Computed values

We ran r2SCAN on the titanium cobalt silicide TiCo₅Si₂ (P4/mmm) and found that its largest atom-resolved magnetic moment is 1.90 μB, its magnetisation μ_0M is 0.83 T, its abs(P(E_F)) is 13 % and its energy of the lowest non-ferromagnetic order relative to the ferromagnetic state is 7 meV per magnetic atom. We ran PBE on the cesium iron bromide Cs₂FeBr₆ (Fm3̄m) and found that its largest atom-resolved magnetic moment is 3.33 μB, its magnetisation μ_0M is 0.14 T and its abs(P(E_F)) is 89 %. When the thallium copper beryllium fluoride Tl₂CuBeF₆ (Cmcm) is calculated with r2SCAN, the largest atom-resolved magnetic moment is 0.77 μB, the magnetisation μ_0M is 0.07 T and the energy of the lowest non-ferromagnetic order relative to the ferromagnetic state is 0.0 meV per magnetic atom. We ran PBE on the zirconium chromium silicide ZrCrSi (P4/nmm) and found that its largest atom-resolved magnetic moment is 1.70 μB, its magnetisation μ_0M is 0.00 T, its abs(P(E_F)) is 0.0 % and its energy of the lowest non-ferromagnetic order relative to the ferromagnetic state is -49.6 meV per magnetic atom. When the cobalt phosphide Co₃P (I4̄) is calculated with r2SCAN, the largest atom-resolved magnetic moment is 1.81 μB, the magnetisation μ_0M is 1.03 T, the abs(P(E_F)) is 51 % and the energy of the lowest non-ferromagnetic order relative to the ferromagnetic state is 49 meV per magnetic atom. We ran r2SCAN+U on the lanthanum manganese oxide LaMnO₃ (Imma) and found that its largest atom-resolved magnetic moment is 3.73 μB, its magnetisation μ_0M is 0.77 T, its abs(P(E_F)) is 100 % and its energy of the lowest non-ferromagnetic order relative to the ferromagnetic state is 94 meV per magnetic atom. In experiments on LaMnO3 (orthorhombic, Pnma), the ordered moment is 3.7 μB (for Mn, 4.2 K). When the cerium scandium sulfide CeScS₂ (R3̄m) is calculated with PBE, the largest atom-resolved magnetic moment is 0.76 μB, the magnetisation μ_0M is 0.00 T, the abs(P(E_F)) is 0.0 % and the energy of the lowest non-ferromagnetic order relative to the ferromagnetic state is -2 meV per magnetic atom. We ran r2SCAN+U on the lithium nickel iron oxide Li₂NiFe₂O₅ (C2/c) and found that its largest atom-resolved magnetic moment is 3.95 μB, its magnetisation μ_0M is 0.00 T and its energy of the lowest non-ferromagnetic order relative to the ferromagnetic state is -133 meV per magnetic atom. When the Y-Fe compound Y₂Fe (I4/mcm) is calculated with PBE, the largest atom-resolved magnetic moment is 1.76 μB, the magnetisation μ_0M is 0.00 T, the abs(P(E_F)) is 0.0 % and the energy of the lowest non-ferromagnetic order relative to the ferromagnetic state is -15 meV per magnetic atom. We ran PBE on the lanthanum bromide LaBr₂ (P6₃/mmc) and found that its largest atom-resolved magnetic moment is 0.36 μB, its magnetisation μ_0M is 0.10 T and its energy of the lowest non-ferromagnetic order relative to the ferromagnetic state is 0.0 meV per magnetic atom. We ran r2SCAN on TcClF₃ (P4̄c2) and found that its largest atom-resolved magnetic moment is 1.48 μB, its magnetisation μ_0M is 0.00 T and its energy of the lowest non-ferromagnetic order relative to the ferromagnetic state is -54 meV per magnetic atom. When CeAu2In (Fm-3m) is calculated with r2SCAN, the largest atom-resolved magnetic moment is 0.92 μB, the magnetisation μ_0M is 0.00 T, the abs(P(E_F)) is 0.0 % and the energy of the lowest non-ferromagnetic order relative to the ferromagnetic state is -2 meV per magnetic atom. We ran r2SCAN+rVV10 on the cesium silver fluoride CsAgF₅ (Ima2) (remark: the magnetic order is undecided) and found that its largest atom-resolved magnetic moment is 0.48 μB, its magnetisation μ_0M is 0.09 T and its energy of the lowest non-ferromagnetic order relative to the ferromagnetic state is 0.0 meV per magnetic atom. We ran r2SCAN+U on the bismuth chromium fluoride BiCrF₈ (C2/c) (remark: the magnetic order is undecided) and found that its largest atom-resolved magnetic moment is 2.42 μB, its magnetisation μ_0M is 0.19 T and its energy of the lowest non-ferromagnetic order relative to the ferromagnetic state is 0.0 meV per magnetic atom. When the silver fluoride Ag₂F₅ (C2/m) is calculated with r2SCANh, the largest atom-resolved magnetic moment is 0.51 μB and the magnetisation μ_0M is 0.00 T. When the manganese palladium fluoride MnPdF₆ (P3̄1c) is calculated with r2SCAN+U, the largest atom-resolved magnetic moment is 4.02 μB, the magnetisation μ_0M is 0.00 T and the energy of the lowest non-ferromagnetic order relative to the ferromagnetic state is -23 meV per magnetic atom. We ran r2SCAN on PbCuO3 (Cc) and found that its largest atom-resolved magnetic moment is 0.63 μB, its magnetisation μ_0M is 0.00 T, its abs(P(E_F)) is 0.0 % and its energy of the lowest non-ferromagnetic order relative to the ferromagnetic state is -31 meV per magnetic atom. When the potassium molybdenum fluoride KMoF₄ (Immm) is calculated with PBE, the largest atom-resolved magnetic moment is 0.55 μB and the magnetisation μ_0M is 0.11 T. We ran r2SCAN on the plutonium chromium hydride PuCrH₈ (P4/nnc) and found that its largest atom-resolved magnetic moment is 4.46 μB, its magnetisation μ_0M is 0.00 T and its energy of the lowest non-ferromagnetic order relative to the ferromagnetic state is -20 meV per magnetic atom. When the lead manganese oxide PbMn₂O₄ (Ama2) is calculated with r2SCAN+U+rVV10, the largest atom-resolved magnetic moment is 3.26 μB, the magnetisation μ_0M is 0.00 T and the energy of the lowest non-ferromagnetic order relative to the ferromagnetic state is -18 meV per magnetic atom. When the rubidium nickel sulfide RbNi₂S₂ (I4/mmm) is calculated with r2SCAN (remark: the magnetic order is undecided), the largest atom-resolved magnetic moment is 1.14 μB, the magnetisation μ_0M is 0.36 T, the abs(P(E_F)) is 48 % and the energy of the lowest non-ferromagnetic order relative to the ferromagnetic state is 1 meV per magnetic atom. We ran r2SCAN+U on the nickel titanium oxide Ni₇Ti₂O₁₁ (C2/m) (remark: the magnetic order is undecided) and found that its largest atom-resolved magnetic moment is 1.66 μB, its magnetisation μ_0M is 0.12 T and its energy of the lowest non-ferromagnetic order relative to the ferromagnetic state is -85 meV per magnetic atom. We ran r2SCAN+U on the sodium tungsten oxide NaW₂O₆ (Immm) (remark: the magnetic order is undecided) and found that its largest atom-resolved magnetic moment is 0.08 μB, its magnetisation μ_0M is 0.03 T, its abs(P(E_F)) is 5 % and its energy of the lowest non-ferromagnetic order relative to the ferromagnetic state is 3 meV per magnetic atom. When the cesium iron oxide Cs₆Fe₄O₉ (P1) is calculated with r2SCAN+rVV10, the largest atom-resolved magnetic moment is 3.47 μB, the magnetisation μ_0M is 0.00 T and the energy of the lowest non-ferromagnetic order relative to the ferromagnetic state is -405 meV per magnetic atom. When the potassium chromium bromide KCrBr₃ (P1̄) is calculated with r2SCAN+rVV10, the largest atom-resolved magnetic moment is 3.53 μB, the magnetisation μ_0M is 0.00 T and the energy of the lowest non-ferromagnetic order relative to the ferromagnetic state is -6.3 meV per magnetic atom. When Mn2Ni2Ga (R-3m) is calculated with r2SCAN, the largest atom-resolved magnetic moment is 3.60 μB, the magnetisation μ_0M is 0.00 T, the abs(P(E_F)) is 0.0 % and the energy of the lowest non-ferromagnetic order relative to the ferromagnetic state is -51 meV per magnetic atom. We ran r2SCAN on Ni3Cu (R-3m) (remark: the magnetic order is undecided) and found that its largest atom-resolved magnetic moment is 0.82 μB, its magnetisation μ_0M is 0.00 T, its abs(P(E_F)) is 0.0 % and its energy of the lowest non-ferromagnetic order relative to the ferromagnetic state is 0.0 meV per magnetic atom. We ran r2SCAN+U on Na2CaV2O6 (I4/mmm) and found that its largest atom-resolved magnetic moment is 0.70 μB, its magnetisation μ_0M is 0.00 T and its energy of the lowest non-ferromagnetic order relative to the ferromagnetic state is -38 meV per magnetic atom. When Li₂RuSbO₆ (R3̄) is calculated with r2SCAN, the largest atom-resolved magnetic moment is 1.45 μB, the magnetisation μ_0M is 0.00 T and the energy of the lowest non-ferromagnetic order relative to the ferromagnetic state is -133 meV per magnetic atom. We ran r2SCAN+rVV10 on Fe₂(OH)₃Br (Pm) and found that its largest atom-resolved magnetic moment is 3.43 μB, its magnetisation μ_0M is 0.00 T and its energy of the lowest non-ferromagnetic order relative to the ferromagnetic state is -3 meV per magnetic atom. When the Y-Ni-Ga compound Y₆NiGa₂ (Immm) is calculated with r2SCAN, the largest atom-resolved magnetic moment is 0.18 μB, the magnetisation μ_0M is 0.00 T, the abs(P(E_F)) is 0.0 % and the energy of the lowest non-ferromagnetic order relative to the ferromagnetic state is -3 meV per magnetic atom. We ran r2SCAN+U on the nickel niobium oxide Ni₄Nb₂O₉ (C2/c) and found that its largest atom-resolved magnetic moment is 1.67 μB, its magnetisation μ_0M is 0.00 T and its energy of the lowest non-ferromagnetic order relative to the ferromagnetic state is -9 meV per magnetic atom.